Calculated properties

At the transition-state theory on HSE06-D3(BJ)//r2SCAN+rVV10 level, the reaction O-H* + Ru(EtCp)2 → O-Ru(EtCp)* + EtCpH (Ru(EtCp)2 = bis(ethylcyclopentadienyl)ruthenium) at a full inhibitor layer of aniline (bound by aniline + OH* → C6H6N* + H2O; 4.3 per nm²), less one molecule per cell, on amorphous InGaZnO4 with 6.9 OH per nm² (1.16 nm² cell, gas at 10 Pa) (remark: not checked against measurements; a spectator ligand has slipped on or left its metal; an upper limit; crowded by its periodic images; from a constrained structure, not a true saddle; one patch of a glass that a learned potential made; the slab has a lower form; with estimated vibrations) shows a Arrhenius activation energy of the reaction from the adsorbed state (250 °C) of 3.90 eV and a log10 of the rate constant of the reaction from the adsorbed state in s⁻¹ (250 °C) of -24.9. At the r2SCAN+rVV10 level, H2 adsorbed on amorphous Si3N4 with 4.3 NH2 and 4.3 NH per nm², carrying the product of N-H* + Ru(dmpd)2 → N-Ru(dmpd)* + Hdmpd (surface cell area 1.16 nm²) (remark: one patch of a glass that a learned potential made; the precursor's own reaction is doubtful; the slab has a lower form) shows a change in the cell's dipole moment on adsorption (positive if its positive end points outward) of 0.12 e Å, a zero-point correction to the adsorption energy of 0.17 eV and a harmonic entropy of adsorption (250 °C, 1 bar) of -127 J/(mol K). At the transition-state theory on optB88-vdW//r2SCAN+rVV10 level, bis(cyclopentadienyl)dimethylhafnium adsorbed on a full inhibitor layer of 3-hexyne (bound by hexyne → C6H9* + ½ H2; 3.2 per nm²), less one molecule per cell, on clean (0001) facet of Ru (lateral cell area 1.57 nm², under 10 Pa of gas) (remark: not checked against measurements; with estimated vibrations) shows a log10 of the equilibrium fractional coverage by the intact molecule, ignoring reactions (250 °C) of -7.8. At the transition-state theory on r2SCAN+rVV10 level, the reaction [C4H10O3Si]H* + Hf(NMe2)4 → [C4H10O3Si]Hf(NMe2)3* + HNMe2 (Hf(NMe2)4 = tetrakis(dimethylamido)hafnium) at a full inhibitor layer of butyltrihydroxysilane (bound by Si(nBu)(OH)3 → SiC4H11O3* + ½ H2; 5.4 per nm²), less one molecule per cell, on bare W(110) (1.48 nm² cell, gas at 10 Pa) (remark: not checked against measurements; the reference layer relaxed to a lower form; with estimated vibrations) shows a log10 of the net rate per site in s⁻¹, ignoring competing reactions (150 °C) of -13.1, a log10 of the net rate per site in s⁻¹, ignoring competing reactions (250 °C) of -11.9 and a log10 of the net rate per site in s⁻¹, ignoring competing reactions (350 °C) of -11.1. At the HSE06-D3(BJ)//r2SCAN+rVV10 level, H2 adsorbed on methyl-functionalized amorphous SiO₂ representing SiOCH (Si-CH₃ density 2.8 nm⁻², OH density 1.4 nm⁻²) after the surface reaction O-H* + WCl₅ → O-WCl₄* + HCl (surface cell area 1.45 nm²) (remark: not checked against measurements; one patch of a glass that a learned potential made; the reference surface relaxed to a lower form; the slab may have a lower form) shows a molecular adsorption energy (negative if bound) of -0.04 eV. At the transition-state theory on optB88-vdW//r2SCAN+rVV10 level, the reaction [C8H17S]* + Ru(tmm)(CO)3 → [C8H17S]Ru(tmm)(CO)2* + CO (Ru(tmm)(CO)3 = tricarbonyl(trimethylenemethane)ruthenium) at a full inhibitor layer of 1-octanethiol (bound by OctSH → C8H17S* + ½ H2; 5.6 per nm²), less one molecule per cell, on clean TiN(100) (lateral cell area 1.78 nm², under 10 Pa of gas) (remark: not checked against measurements; from a constrained structure, not a true saddle; its electronic state is in doubt; the final products' energy is unknown; the reference layer relaxed to a lower form; with estimated vibrations) shows a log10 of the net rate per site in s⁻¹, ignoring competing reactions (150 °C) of -35.7, a log10 of the net rate per site in s⁻¹, ignoring competing reactions (250 °C) of -29.4 and a log10 of the net rate per site in s⁻¹, ignoring competing reactions (350 °C) of -25.0. According to rev-vdW-DF2//r2SCAN+rVV10, the reaction O-H* + Ru(EtCp)2 → O-Ru(EtCp)* + EtCpH (Ru(EtCp)2 = bis(ethylcyclopentadienyl)ruthenium) at a full inhibitor layer of acetic acid (bound by AcOH + OH* → C2H3O2* + H2O; 4.1 per nm²), less one molecule per cell, on amorphous MoO3 with 4.1 OH per nm² (a model of molybdenum's native oxide) (1.46 nm² cell) (remark: not checked against measurements; a structure isn't fully relaxed; one patch of a glass that a learned potential made; the reference layer relaxed to a lower form) has a reaction energy (from the separated reactants to the adsorbed products) of 0.01 eV and a reaction energy (from the separated reactants to the separated products) of 1.54 eV. At the transition-state theory on r2SCAN+rVV10 level, tricarbonyl(trimethylenemethane)ruthenium adsorbed on a full inhibitor layer of butyltrihydroxysilane (bound by Si(nBu)(OH)3 → SiC4H11O3* + ½ H2; 5.4 per nm²) on clean (111) facet of Cu (lateral cell area 1.48 nm², under 10 Pa of gas) (remark: not checked against measurements; the reference layer relaxed to a lower form; with estimated vibrations) shows a log10 of the equilibrium fractional coverage by the intact molecule, ignoring reactions (250 °C) of -10.9. At the ωB97M-V//r2SCAN+rVV10 level, MoO2Cl2 adsorbed on a full inhibitor layer of (dimethylamino)trimethylsilane (bound by SiMe3(NMe2) + H* → SiC3H9* + C2H7N; 3.1 per nm²) on hydroxylated monoclinic HfO₂(-111) slab with a terminal OH density of 2.3 nm⁻² and a bridging OH density of 2.3 nm⁻² (surface cell area 1.31 nm²) (remark: not checked against measurements) shows a molecular adsorption energy (negative if bound) of -0.42 eV. At the transition-state theory on r2SCAN+rVV10 level, the reaction Si-H* + HfCp(NMe2)3 → Si-Hf(C5H5)(NMe2)2* + HNMe2 (HfCp(NMe2)3 = (cyclopentadienyl)tris(dimethylamido)hafnium) on Si(110) covered by a monolayer of hydrogen (one atom bound to each uppermost Si) (lateral cell area 1.25 nm², under 10 Pa of gas) (remark: this method missed its lab check on sticking probabilities; a higher saddle may lie on the way) shows a Arrhenius activation energy of the reaction from the adsorbed state (250 °C) of 0.66 eV, a log10 of the prefactor of the reaction from the adsorbed state in s⁻¹ (250 °C) of 12.4, a log10 of the rate constant of the reaction from the adsorbed state in s⁻¹ (250 °C) of 6.1 and a log10 of the reaction probability per collision (250 °C) of -8.2. At the transition-state theory on optB88-vdW//r2SCAN+rVV10 level, MoO2Cl2 adsorbed on a full inhibitor layer of tris(dimethylamino)(methyl)silane (bound by SiMe(NMe2)3 → SiC5H15N2* + C2H6N*; 1.3 per nm²), less one molecule per cell, on bare Mo(110) (1.54 nm² cell) (remark: not checked against measurements; with estimated vibrations) shows a Arrhenius activation energy of molecular desorption (400 °C) of 4.84 eV, a log10 of the rate constant of molecular desorption in s⁻¹ (250 °C) of -28.5, a log10 of the rate constant of molecular desorption in s⁻¹ (400 °C) of -18.0 and a log10 of the rate constant of molecular desorption in s⁻¹ (550 °C) of -11.5. According to optB88-vdW//r2SCAN+rVV10, the reaction O-H* + MoF6 → O-MoF5* + HF at a full inhibitor layer of (dimethylamino)trimethylsilane (bound by SiMe3(NMe2) + H* → SiC3H9* + C2H7N; 2.7 per nm²), less one molecule per cell, on a-Al₂O₃ with an OH site density of 7.2 sites/nm² (surface cell area 1.11 nm²) (remark: not checked against measurements; one patch of a glass that a learned potential made; the slab has a lower form) has a shift of the transition-state energy by the inhibitor (inhibited less uninhibited surface, each at its best site) of 0.25 eV. At the transition-state theory on optB88-vdW//r2SCAN+rVV10 level, the reaction [C4H9S]* + HfCl4 → Cl* + [C4H9S]HfCl3 at a full inhibitor layer of butanethiol (bound by BuSH + OH* → C4H9S* + H2O; 5.5 per nm²), less one molecule per cell, on hydroxylated wurtzite ZnO(0001), with 5.6 bridging OH per nm² (1.44 nm² cell, gas at 10 Pa) (remark: not checked against measurements; no saddle was found; other bonds change too; the adsorbed product is only the whole precursor, with a bridging ligand; the polar slab has an unscreened field; the products lie above the transition state; with estimated vibrations) shows a log10 of the net rate per site in s⁻¹, ignoring competing reactions (150 °C) of -11.8, a log10 of the net rate per site in s⁻¹, ignoring competing reactions (250 °C) of -8.4 and a log10 of the net rate per site in s⁻¹, ignoring competing reactions (350 °C) of -6.1. According to r2SCAN+rVV10, the reaction O-H* + Ru(EtCp)2 → O-Ru(EtCp)* + EtCpH (Ru(EtCp)2 = bis(ethylcyclopentadienyl)ruthenium) at a full inhibitor layer of butylphosphonic acid (bound by BuPO3H2 → PC4H10O3* + H*; 2.8 per nm²) on (0001) surface of wurtzite CoO bearing 5.7 bridging OH groups per square nanometre, representing cobalt native oxide (surface cell area 1.40 nm²) (remark: not checked against measurements; an unconfirmed saddle) has a transition-state energy (relative to the separated reactants) of 3.35 eV, an activation barrier (from the adsorbed state) of 4.34 eV and a shift of the transition-state energy by the inhibitor (inhibited less uninhibited surface, each at its best site) of 2.52 eV. According to r2SCAN+rVV10, MoCl5 adsorbed on hydrogen-passivated Si₀.₅Ge₀.₅(100)-(2×1) surface with a single H on every dimer atom (surface cell area 1.22 nm²) (remark: one random arrangement of the alloy) has a change in the cell's dipole moment on adsorption (positive if its positive end points outward) of -0.40 e Å, a zero-point correction to the adsorption energy of 0.00 eV and a harmonic entropy of adsorption (250 °C, 1 bar) of -166 J/(mol K). According to transition-state theory on HSE06-D3(BJ)//r2SCAN+rVV10, the reaction Ru(acac)(CO)2* + H2 → RuH(CO)2* + Hacac on hydroxylated monoclinic ZrO2(-111), with 4.5 bridging OH per nm², carrying the product of Ru(acac)2(CO)2 → Ru(acac)(CO)2* + acac* (lateral cell area 1.33 nm², under 10 Pa of gas) (remark: not checked against measurements; a higher saddle may lie on the way; the precursor's own reaction is doubtful) has a log10 of the net rate per site in s⁻¹, ignoring competing reactions (150 °C) of -11.5, a log10 of the net rate per site in s⁻¹, ignoring competing reactions (250 °C) of -8.8, a log10 of the net rate per site in s⁻¹, ignoring competing reactions (350 °C) of -7.0 and a log10 of the net rate per site in s⁻¹, ignoring competing reactions (450 °C) of -5.7.